Computed values

crystal, method, remark, activation energy for migration of interstitial B along [1̄11] [eV], activation energy for migration of interstitial B along [14̄5] [eV]
B diffusion along the Σ7 (321)[-111] symmetric tilt grain boundary in bcc Mo, r2SCAN meta-GGA, this method missed its lab check, 0.78, 3.50